First-principles data

Formula	Space group	System	Method	Mean outward NN displacement Δr around the defect [Å]	Greatest distance moved by any host atom [Å]
Sc3In3Al2N8	P3m1	neutral In vacancy, 32-atom cell	DFT (r2SCAN)	0.159	0.205